Simulation summary

| Compound | Symmetry | System | Method | Result |
|---|---|---|---|---|
| trigonal MgN2Zn2 | P-3m1 | (01-11)-oriented surface, terminated by N over MgZn2 | r²SCAN | change in distance of the outermost N atoms from the slab midplane on relaxation -0.12 Å |
| monoclinic CoSi3Y3 | C2/m | (20-1)-oriented surface, terminated by Y over Y and YSi | r²SCAN | change in distance of the outermost Y atoms from the slab midplane on relaxation -0.16 Å |
| orthorhombic N5Sc4Zr | Immm | (001)-oriented surface, terminated by half a plane of ZrN over ScN | r²SCAN | change in distance of the outermost Zr atoms from the slab midplane on relaxation -0.23 Å; change in distance of the outermost N atoms from the slab midplane on relaxation -0.14 Å |
| orthorhombic Ga3NiRu2 | Cmmm | (001)-oriented surface, terminated by half a plane of Ga over NiRu2 | r²SCAN | change in distance of the outermost Ga atoms from the slab midplane on relaxation -0.23 Å |
| URhIn | P-62m | (10-10) surface, ending in U over Rh | r²SCAN | change in distance of the outermost U atoms from the slab midplane on relaxation -0.26 Å |
| zinc silicate-III | - | (011)-oriented surface, terminated by O over Zn, O and ZnO | r²SCAN | change in distance of the outermost O atoms from the slab midplane on relaxation 0.01 Å |
| orthorhombic manganese tetraboride | Immm | (001)-oriented surface, terminated by 2 B over Mn | r²SCAN | change in distance of the outermost B atoms from the slab midplane on relaxation -0.01 Å |
| trigonal CGa6Ta10 | P-31m | (10-10)-oriented surface, terminated by 2 Ga over 2 Ta | r²SCAN | change in distance of the outermost Ga atoms from the slab midplane on relaxation 0.07 Å |
| monoclinic BaF10Te2 | C2/c | (100)-oriented surface, terminated by F over F and Te | r²SCAN+rVV10 | change in distance of the outermost F atoms from the slab midplane on relaxation 0.01 Å |
| hexagonal gallium sesquisulfide | P61 | (10-10)-oriented surface, terminated by Ga over Ga3S6 | r²SCAN | change in distance of the outermost Ga atoms from the slab midplane on relaxation -0.56 Å |
| orthorhombic HoNiSi2 | Cmcm | (100)-oriented surface, terminated by HoNiSi2 over HoNiSi2 | r²SCAN | change in distance of the outermost Ho atoms from the slab midplane on relaxation -0.09 Å; change in distance of the outermost Ni atoms from the slab midplane on relaxation -0.03 Å; change in distance of the outermost Si atoms from the slab midplane on relaxation 0.11 Å |
| tetragonal Mo2RuTi2 | I4/mmm | (110)-oriented surface, terminated by Mo2RuTi2 over Mo2RuTi2 | r²SCAN | change in distance of the outermost Ru atoms from the slab midplane on relaxation -0.16 Å; change in distance of the outermost Mo atoms from the slab midplane on relaxation -0.04 Å; change in distance of the outermost Ti atoms from the slab midplane on relaxation -0.07 Å |
| triclinic zinc pyrovanadate | P-1 | (001)-oriented surface, terminated by O over O and Zn | r²SCAN | change in distance of the outermost O atoms from the slab midplane on relaxation -0.12 Å |
| orthorhombic MgO6W2 | Pmn21 | (210)-oriented surface, terminated by O over O and W2O | r²SCAN+U | change in distance of the outermost O atoms from the slab midplane on relaxation 0.81 Å |
| tetragonal Al8Cu4Eu | I4/mmm | (110)-oriented surface, terminated by half a plane of EuCu2 over 2 Al | r²SCAN | change in distance of the outermost Cu atoms from the slab midplane on relaxation -0.33 Å; change in distance of the outermost Eu atoms from the slab midplane on relaxation 0.12 Å |
| La6SiP2Se3 | C2/m | (11-2) surface, ending in La6SiP2Se3 over La6SiP2Se3 | r²SCAN+rVV10 | change in distance of the outermost P atoms from the slab midplane on relaxation -0.04 Å; change in distance of the outermost Se atoms from the slab midplane on relaxation 0.08 Å; change in distance of the outermost Si atoms from the slab midplane on relaxation 0.04 Å |
| La2Al4O9 | Pbam | (010) surface, ending in La over 2 O and Al | r²SCAN | change in distance of the outermost La atoms from the slab midplane on relaxation -0.01 Å |
| hexagonal AuBaSb | P63/mmc | (10-10)-oriented surface, terminated by Au (out of AuSb) over Sb (out of AuSb) and 2 Ba | r²SCAN+rVV10 | change in distance of the outermost Au atoms from the slab midplane on relaxation -0.49 Å |
| rhombohedral CHf2N | R-3m | (0001)-oriented surface, terminated by half a plane of N over Hf | r²SCAN | change in distance of the outermost N atoms from the slab midplane on relaxation -0.31 Å |
| orthorhombic BaC2N4Zn | Pbca | (010)-oriented surface, terminated by N over Ba | r²SCAN | change in distance of the outermost N atoms from the slab midplane on relaxation 0.00 Å |
| Ba2CaTe3 | P-3m1 | (10-10) surface, ending in Te (out of BaTe) over Ba (out of BaTe) and CaTe | r²SCAN+rVV10 | change in distance of the outermost Te atoms from the slab midplane on relaxation -0.46 Å |
| orthorhombic Ag2BaS4V | I222 | (011)-oriented surface, terminated by half a plane of Ba over S | r²SCAN | change in distance of the outermost Ba atoms from the slab midplane on relaxation -0.45 Å |
| monoclinic NiPdSi2 | P21/m | (10-1)-oriented surface, terminated by NiPd over Si | r²SCAN | change in distance of the outermost Ni atoms from the slab midplane on relaxation -0.17 Å; change in distance of the outermost Pd atoms from the slab midplane on relaxation -0.07 Å |
| trigonal Al3Pt2 | P-3m1 | (01-11)-oriented surface, terminated by Al over Pt | r²SCAN | change in distance of the outermost Al atoms from the slab midplane on relaxation -0.36 Å |